Crystal	Symmetry	Case	Functional	Result
trigonal Sc2InAl3N6	P31m	oxygen incorporated on the nitrogen sublattice (next to 3 Al and 1 In), 1 in 18	MACE-MPA-0 (machine-learned potential)	substitution energy -2.0 eV
(110)-oriented rock salt lithium chloride surface	Fm-3m	16.1 Å film	LDA	electron affinity 1.7 eV
C49 TiSi2	Cmcm	(001) surface, 5.4 Å film	PET-MAD-S 1.6 (machine-learned potential)	surface energy 1.9 J/m2
monoclinic Sc4O3SeS2	C2	-	r2SCAN	calculated band gap 1.4 eV
orthorhombic In3Ga2PAs4	Imm2	-	PBE	volume 27 Å³/atom
(010)-oriented orthorhombic InGaAlP3 surface	Imm2	9.9 Å film	HSE06@PBE	calculated band gap 1.6 eV
rhombohedral Ti8C5	R-3m	oxygen incorporated on the carbon sublattice (site 2 of 3), 1 in 10	PBEsol	substitution energy -4.1 eV
Li4NH	I41/a	(001) surface, 7.4 Å film	rSCAN	ionization energy 2.5 eV